| Crystal | System | Method | Remark | E$_{elec}$(products) − E$_{elec}$(reactants) [eV] | ΔG$_{rxn}$ (200 °C, each gas at 1 bar) [eV] | ΔG$_{rxn}$ (300 °C, each gas at 1 bar) [eV] | ΔG$_{rxn}$ (400 °C, each gas at 1 bar) [eV] |
|---|---|---|---|---|---|---|---|
| reaction RuH2(PF3)4(g) + 18 Al(CH3CH(CH2)CH3)3(g) → RuAl6(s) + 12 Al(CH3CH(CH2)CH3)2F(g) + 8 CH3CH(CH3)CH3(g) + 22 CH3C(CH2)CH3(g) + 2 H2(g) + 4 PH3(g) | - | optB88-vdW//rev-vdW-DF2 | this method missed its lab check, putting depositions too far uphill | -0.90 | -25.73 | -30.40 | -35.02 |
| reaction 1/2 [RhCl(CO)2]2(g) + 1/2 H2(g) → Rh(s) + 2 CO(g) + HCl(g) | - | optB88-vdW//rev-vdW-DF2 | this method missed its lab check, putting depositions too far uphill | 1.63 | 0.16 | -0.12 | -0.40 |
| reaction 1/2 [Cu(iPr-amd)]2(g) + 3/2 [AlCl3]2(g) + 11/2 H2(g) → CuAl2(s) + AlH2(iPr-amd)(g) + 9 HCl(g) | iPr-amd: N,N'-diisopropylacetamidinate | RPBE//rev-vdW-DF2 | this method missed its lab check, putting depositions too far uphill | 8.42 | 6.26 | 5.82 | 5.39 |
| reaction 3 MoO2I2(g) + SiH(CH3)3(g) → Mo(s) + 2 MoOI3(g) + SiO(g) + 3 CO(g) + 5 H2(g) | - | optB88-vdW//rev-vdW-DF2 | this method missed its lab check, putting depositions too far uphill | 9.04 | 3.53 | 2.58 | 1.63 |
| reaction Ir(acac)(CO)2(g) + 1/2 chd(g) → Ir(s) + Hacac(g) + 1/2 C6H6(g) + 2 CO(g) | Hacac: acetylacetone (enol), acac: acetylacetonate, chd: 1,3-cyclohexadiene | optB88-vdW//rev-vdW-DF2 | this method missed its lab check, putting depositions too far uphill | 1.06 | -0.49 | -0.78 | -1.07 |
| reaction Ti(CH3CH(CH3)O)4(g) + 2 SiH2Cl2(g) → TiSi2(s) + 4 CH3C(CH3)O(g) + 2 H2(g) + 4 HCl(g) | - | optB88-vdW//rev-vdW-DF2 | this method missed its lab check, putting depositions too far uphill | 9.04 | 3.43 | 2.42 | 1.41 |
| reaction TaI5(g) + 7/3 [AlCl3]2(g) + 7 H2(g) → Al3Ta(s) + 5/3 AlI3(g) + 14 HCl(g) | - | r²SCAN+rVV10//rev-vdW-DF2 | this method missed its lab check, putting depositions too far uphill | 15.28 | 11.35 | 10.55 | 9.76 |
| reaction Pt(CH3)2(CO)2(g) + 1/2 Si2H6(g) → PtSi(s) + 2 CO(g) + 3/2 H2(g) + 2 CH3(g) | - | optB88-vdW//rev-vdW-DF2 | this method missed its lab check, putting depositions too far uphill | 2.60 | -0.22 | -0.73 | -1.23 |
| reaction of PtF$_6$(g) with 3 H$_2$(g) to give Pt(s) and 6 HF(g) | - | optB88-vdW//rev-vdW-DF2 | this method missed its lab check, putting depositions too far uphill | -8.26 | -9.39 | -9.70 | -10.01 |
| the reaction Co(CO)3(NO)(g) + 9/2 SiH2I2(g) → CoSi2(s) + 5/2 SiI2(g) + 3 CO(g) + NH3(g) + H2O(g) + 4 HI(g) | - | rev-vdW-DF2 | this method missed its lab check, putting depositions too far uphill | 3.64 | -0.23 | -1.03 | -1.82 |
| reaction 37/2 Mo(s) + Mo(C6H6)(CO)3(g) → 9 Mo2C(s) + 3/2 MoO2(s) + 3 H2(g) | - | rev-vdW-DF2 | this method missed its lab check, putting depositions too far uphill | -10.18 | -11.51 | -11.59 | -11.70 |
| reaction Ru(PF3)5(g) + 5/3 O3(g) → Ru(s) + 5 POF3(g) | - | RPBE//rev-vdW-DF2 | this method missed its lab check, putting depositions too far uphill | -13.73 | -15.21 | -15.51 | -15.79 |
| reaction 3/2 Mo(s) + MoCl5(g) → 5/2 MoCl2(s) | - | r²SCAN+rVV10//rev-vdW-DF2 | this method missed its lab check, putting depositions too far uphill | -3.41 | -2.19 | -1.95 | -1.71 |
| reaction Ni(CH2CHCH2)Cp(g) + 2 SiH3N(CH3)2(g) → NiSi2(s) + CpH(g) + CH3CHCH2(g) + 2 HN(CH3)2(g) + H2(g) | - | optB88-vdW//rev-vdW-DF2 | this method missed its lab check, putting depositions too far uphill | -1.54 | -2.53 | -2.77 | -3.02 |
| TaBr$_5$/Al(CH$_3$)$_3$ process for Ta, TaBr$_5$(g) + 5 Al(CH$_3$)$_3$(g) → Ta(s) + 5 Al(CH$_3$)$_2$Br(g) + 5 CH$_3$(g) | - | r²SCAN+rVV10//rev-vdW-DF2 | this method missed its lab check, putting depositions too far uphill | 6.09 | 2.84 | 2.25 | 1.67 |
| the reaction TaCp(CO)4(g) + 4 SiH2I2(g) → TaSi2(s) + 2 SiI4(g) + 5/2 C2H4(g) + 4 CO(g) + 3/2 H2(g) | - | r²SCAN+rVV10//rev-vdW-DF2 | this method missed its lab check, putting depositions too far uphill | 2.30 | -0.77 | -1.41 | -2.04 |
| reaction RuCp2(g) + AlH3(N(CH3)3)(g) → RuAl(s) + 2 CpH(g) + N(CH3)3(g) + 1/2 H2(g) | - | r²SCAN+rVV10//rev-vdW-DF2 | this method missed its lab check, putting depositions too far uphill | -1.20 | -2.27 | -2.50 | -2.73 |
| the reaction 1/2 Ru(s) + RuOF4(g) → 1/2 RuO2(s) + RuF4(g) | - | rev-vdW-DF2 | this method missed its lab check, putting depositions too far uphill | 0.01 | -0.09 | -0.11 | -0.13 |
| deposition of solid W from W(CH$_3$)$_6$ vapor with release of 6 CH$_3$(g) | - | optB88-vdW//rev-vdW-DF2 | this method missed its lab check, putting depositions too far uphill | 7.47 | 3.15 | 2.38 | 1.61 |
| reaction 14/3 WSi2(s) + W((CH3)3CN)2(N(CH3)2)2(g) → Si3N4(s) + 19/3 SiC(s) + 17/3 WC(s) + 15 H2(g) | - | r²SCAN+rVV10//rev-vdW-DF2 | this method missed its lab check, putting depositions too far uphill | -4.77 | -14.98 | -16.42 | -17.88 |
| the reaction Nb(N(CH3)2)5(g) + Si2Cl6(g) + 1/2 H2(g) → NbSi2(s) + 5 HCN(g) + 5 CH4(g) + 6 HCl(g) | - | r²SCAN+rVV10//rev-vdW-DF2 | this method missed its lab check, putting depositions too far uphill | 10.69 | -0.05 | -2.01 | -3.97 |
| reaction Ni(iPr-amd)2(g) → Ni(s) + 2 CH3CH(CH3)NCHCH3(g) + 2 CH3CN(g) + C2H4(g) + H2(g) | iPr-amd: N,N'-diisopropylacetamidinate | rev-vdW-DF2 | this method missed its lab check, putting depositions too far uphill | 3.22 | -1.40 | -2.23 | -3.06 |
| reaction WBr5(g) + 9 SiH3Cl(g) → WSi2(s) + 5/2 SiBr2(g) + 9/2 SiCl2(g) + 27/2 H2(g) | - | optB88-vdW//rev-vdW-DF2 | this method missed its lab check, putting depositions too far uphill | 5.64 | -1.24 | -2.52 | -3.81 |
| the reaction Ru(C6H6)(tmm)(g) → Ru(s) + 7 C(s) + 3 CH4(g) | tmm: trimethylenemethane | RPBE//rev-vdW-DF2 | this method missed its lab check, putting depositions too far uphill | -4.43 | -5.63 | -5.85 | -6.06 |